Computed values

According to PET-MAD-S 1.6 (machine-learned potential), a free-standing 2D crystal of Sn2Ge2Se7O (remark: doubtful: the cell and its end members may not have kept one structure) has an alloy formation energy referenced to the corresponding SnGeO4 and SnGeSe4 sheets of 76.77 meV atom⁻¹.